At the r²SCAN with half a core hole level, an O atom (neighbours Ga at 1.86 Å (which has 4 O), Zn at 2.03 Å (4 O), Zn at 2.11 Å (4 O), In at 2.27 Å (6 O)) in a-In–Ga–Zn–O with cation ratio In:Ga:Zn = 1:3:2 (pristine, quenched model 8, 1 eV broadening, energies calibrated against the measured ZnO peak) (remark: such values missed their lab check; a learned potential made the glass) shows an onset energy of the oxygen K-edge NEXAFS spectrum at the 0.25 Mb level of 532.76 eV, an O K-edge absorption centroid position in the 528–548 eV window of 538.79 eV and an O K-edge XAS peak position (only peak) of 535.9 eV.
According to r²SCAN, an O atom (bonded to 4 In; 3.07 Å from the defect) at an O vacancy holding one H (charge -1; as H on metal; the missing O was bonded to 2 In and 1 Ga; nearest metals In at 1.6 Å, Ga at 1.8 Å, In at 2.2 Å, In at 3.5 Å and In at 3.5 Å) in amorphous In-Ga oxide (In:Ga = 2:1) (remark: such values missed their lab check; a learned potential made the glass; it may ionize in a larger cell; metals trap two of the electrons, and in HSE06 such forms are almost never as stable as charge +1) has a ¹⁷O quadrupole coupling constant (C_Q) of 2.85 MHz and a η (EFG) of 0.37.
According to RPBE-D3//r²SCAN+rVV10, F2 on hydroxylated β-Ga2O3(010) (5.8 terminal and 5.8 bridging OH per nm²) (adsorbed as the whole molecule, 0.73 per square nanometre) (remark: not checked against measurements; partly dissociated, with a bond stretched by over 18%; at best metastable, as a reacted form is lower in r2SCAN+rVV10) has an E_ads (negative for stable adsorption) of -0.49 eV.
According to r²SCAN, Ni-site Mo at the coincidence interface of NiAl(110) on O-terminated α-quartz SiO2(0001) (lowest-energy site, one solute atom per 1.74 nm², 15:8 surface unit cell match, twist angle 30°, SiO2 strain 2.9% and 0.8%) (remark: an idealized interface, with no sites tried inside the SiO2; the partner has distorted) has a nearest O neighbor distance of the Mo solute of 2.14 Å, a nearest Ni neighbor distance of the Mo solute of 2.40 Å, a nearest Al neighbor distance of the Mo solute of 2.55 Å, an atoms-in-molecules (AIM) charge of the Mo solute atom of -0.64 e, a Hirshfeld spin moment of the Mo solute of 0.39 μ_B and a Voronoi volume of the Mo solute of 13.5 Å3.
According to HSE06, Cu_Ge in tetragonal germanium dioxide (charge 0, spin 3/2, about Cs symmetry, nucleus: O with 2 Ge at 1.97 to 2.02 Å and 1 Cu at 1.98 Å, 1.98 Å from the atom with the most spin) has a site-projected net spin of p character (PAW sphere) of 0.755 electrons.
According to LAK on r²SCAN geometries, an H atom (no metal; nearest O at 2.91 and 3.33 Å; H at 0.747 Å) at an O vacancy with two H 3.0 Å away (charge +1; as H2; the missing O was bonded to 1 Ga and 2 Zn; the metals nearest to the vacant site are Ga at 1.8 Å, Zn at 2.6 Å, Zn at 2.8 Å, In at 3.1 Å and Ga at 3.7 Å) in reduced-density amorphous InGaZnO4 (ρ = 4.75 g cm⁻³) (remark: not checked against measurements; a learned potential made the glass; the structure isn't a minimum in HSE06; this form is never the stable one in HSE06) has a ¹H isotropic hyperfine coupling constant of 4.1 MHz, an A_min(¹H) (hyperfine principal value of smallest magnitude) of 2.4 MHz, a middle eigenvalue of the ¹H hyperfine matrix (ordered by magnitude) of 3.2 MHz and a largest-magnitude principal value of the ¹H hyperfine tensor of 6.5 MHz.
At the r²SCAN level, the V_Os–Ar complex in OsAl intermetallic (No. 221) (Ar surrounded by 8 Al and 6 Os, including the cost of creating the vacancy, relative to gas-phase Ar and pure elemental Os) (remark: not checked against measurements) shows an energy of solution ΔE_sol (ZPE not included) of 7.51 eV and a solution energy E_sol including zero-point energy of 7.54 eV.
At the DD-PBE0 on HSE06 geometries level, Al on Zr's site next to N on O's site in monoclinic ZrO2 (P21/c) (charge +3, spin 1/2, on the O site with 3 Zr at a mean 2.09 Å, about C1 symmetry, nucleus: Zr with 6 O at 2.01 to 2.28 Å and 1 N at 2.86 Å, 2.86 Å from the atom with the most spin) (remark: the isotropic part lacks core polarization) shows a ⁹¹Zr anisotropic hyperfine coupling constant b (A∥ = a + 2b) of -1.97 MHz.
At the r²SCAN on r²SCAN+rVV10 geometries level, reacted GaMe3 (split into C2H6Ga (on O) and CH3O (with O from the slab, with no bond to the surface)) on bare Cu2O (111) substrate (θ = 0.81 nm⁻²) (remark: another termination may be more stable; the surface is metastable, as it has a lower form; includes a rearrangement of the slab; other products may be lower) shows a vacuum level with the adsorbate relative to that of the adsorbate-free surface of -0.38 eV.
At the r²SCAN+rVV10 level, the band of the O-H stretch of hydrogen-bonded OH bonded to two Hf (the higher in wavenumber of 2 such; one mode per cell) at the reacting site after the step O-H* + MoF6 → O-MoF5* + HF on hydroxylated monoclinic HfO2(-111) with terminal and bridging OH densities of 2.3 and 2.3 nm⁻² respectively (simulation cell of 1.3 nm²) (remark: such values missed their lab check in r2SCAN+rVV10; other bonds also changed, which the equation doesn't show; the product may have lower forms) shows a harmonic wavenumber of 3748 cm-1 and a ν̃_harm with H replaced by ²H of 2729 cm-1.
At the HSE06 level, oxygen vacancy in amorphous mixed Sn–Zn oxide, metal ratio Sn:Zn = 2:1 (O site coordinated to 3 Sn, mean of 4 sites) (remark: a learned potential made the glass; not checked against measurements; the RPA puts such levels lower in energy; some of its traps are shallow in r2SCAN, and may ionise in a larger cell) shows a charge-state transition level (0/2+) under the CBM of -0.17 eV and a (+2/0) charge transition level below the conduction band minimum, after any downhill hop in each charge state of -0.49 eV.
According to r²SCAN+rVV10 on r²SCAN geometries, the recoil ejection of F from the surface of MgO(100) after 0.7 per nm² O-to-2 F replacements on the bare surface (topmost F, bonded to 2 Mg atoms of the slab, initial velocity along the outward normal, 1.41 nm² supercell, T = 0 K) (remark: not checked against measurements) has an energy cost of removing a neutral fluorine atom with all atomic positions fixed of 6.93 eV.